beta-Si3N4 (P63/m), Al on Si's site next to interstitial O, charge 0, spin 1/2, about C1 symmetry, nucleus: N with 2 Si at 1.73 to 1.74 Å and 1 Al at 1.84 Å, 2.33 Å from the atom with the most spin by r2SCAN on HSE06 geometries (remark: in a test radical the isotropic part was over 25% off the all-electron value) → ¹⁴N Fermi contact hyperfine constant 27.3 MHz, ¹⁴N anisotropic hyperfine constant b (A∥ = a + 2b) 19.8 MHz